[PBEsol] Sn3Pb3S2Se4 (C2), -0.5% biaxial strain in the (010) plane: lowest zone-centre optic mode frequency (negative when imaginary) = 34.21 cm⁻¹
[PET-OMat-S (machine-learned potential)] tetragonal Ag2Rh5 (I4/mmm, tetragonal), +2% uniaxial deformation along [001]: lowest zone-centre optic mode frequency (negative when imaginary) = 59.20 cm⁻¹
[r2SCAN] tetragonal Mn2B (I4/mcm, tetragonal): lowest zone-centre optic mode frequency (negative when imaginary) = 230.2 cm⁻¹
[rVV10] MoOBr2I2 (C2/m): lowest zone-centre optic mode frequency (negative when imaginary) = -57.49 cm⁻¹
[BLYP] tetragonal AgPN2 (I-42d, tetragonal): lowest zone-centre optic mode frequency (negative when imaginary) = 90.08 cm⁻¹, average ε∞ = 5.863, mean long-wavelength refractive index = 2.421, birefringence Δn (ne − no) = -0.059
[SevenNet-0 (machine-learned potential)] trigonal In3AlN3P (P3m1, trigonal): lowest zone-centre optic mode frequency (negative when imaginary) = 45.56 cm⁻¹
[HSE06] FeGe2 (I4/mcm) (remark: doubtful): lowest zone-centre optic mode frequency (negative when imaginary) = 125.0 cm⁻¹
[MACE-MPA-0 (machine-learned potential)] rhombohedral ordered In0.6Al0.4As (R3m, rhombohedral), +4.5% uniaxial deformation along [0001]: lowest zone-centre optic mode frequency (negative when imaginary) = 32.62 cm⁻¹
[MACE-MPA-0 (machine-learned potential)] tetragonal TiZn2Si (P4/mmm, tetragonal), -1% (001) biaxial strain: lowest zone-centre optic mode frequency (negative when imaginary) = 137.1 cm⁻¹
[SevenNet-l3i5 (machine-learned potential)] monoclinic ordered CaCu2Te1.5Se0.5 (Cm, monoclinic), 6 GPa: lowest zone-centre optic mode frequency (negative when imaginary) = 34.85 cm⁻¹
[r2SCAN] Li3PO4 (I-42m): lowest zone-centre optic mode frequency (negative when imaginary) = 251.0 cm⁻¹
[rVV10] monoclinic SnGe5P6 (Cm, monoclinic), 3 GPa: lowest zone-centre optic mode frequency (negative when imaginary) = 60.61 cm⁻¹
[PET-OMat-S (machine-learned potential)] rhombohedral ordered Ga0.4Al0.6As0.8P0.2 (R3m, rhombohedral): lowest zone-centre optic mode frequency (negative when imaginary) = 48.62 cm⁻¹, mean phonon thermal conductivity κph at a temperature of 300 K = 26.67 W/mK, in-plane (⊥ c) lattice thermal conductivity at room temperature = 32.26 W/mK, lattice contribution to the c-axis thermal conductivity at room temperature = 15.48 W/mK, mean κ_lat of the monoisotopic crystal at room temperature = 26.91 W/mK
[HSEsol+SOC] chalcopyrite-type ZnGeP2, -1% (110) biaxial strain: lowest zone-centre optic mode frequency (negative when imaginary) = 98.22 cm⁻¹
[HSE06] tetragonal MgLaAuGe2 (I-4m2, tetragonal): lowest zone-centre optic mode frequency (negative when imaginary) = 26.65 cm⁻¹
[PET-OMat-S (machine-learned potential)] tetragonal Ti4MoCo3 (P4/mmm, tetragonal): lowest zone-centre optic mode frequency (negative when imaginary) = 73.78 cm⁻¹